reaction between HF, CH₃OH and F₃Si–OSiF₃
functional: CCSD(T) at the basis limit
reaction barrier height ΔE‡: -0.118 eV
ΔEr: -0.150 eV

reaction of (HO)₃Si-OSi(OH)₃ with one HF molecule
functional: CCSD(T) at the basis limit
reaction barrier height ΔE‡: 0.742 eV
ΔEr: -0.084 eV

loss of CF₂ from F₃Si–CF₃
functional: MP2 (PySCF)
reaction barrier height ΔE‡: 1.218 eV

COF2 exchanging with (HO)3Si-OCH3
functional: CCSD(T) at the basis limit
reaction barrier height ΔE‡: 0.942 eV

loss of CO₂ from (H₃C)₃Si–OCOF
functional: OrbMol (a learned potential, on PBE0 structures)
reaction barrier height ΔE‡: 1.133 eV
ΔEr: -0.802 eV

loss of SiO from H₃Si–OSiF
functional: MP2 (Psi4, basis: jun-cc-pV(Q+d)Z)
reaction barrier height ΔE‡: 1.797 eV

the reaction of HF and H2O with F3Si-OSiF3
functional: MP2 (Psi4, basis: jun-cc-pV(Q+d)Z)
reaction barrier height ΔE‡: 0.164 eV

HF reaction at H₂Si in the hydrogen-capped cyclic Si₂O₂ cluster
functional: CCSD(T) (PySCF, jul-cc-pV(D+d)Z)
reaction barrier height ΔE‡: 0.342 eV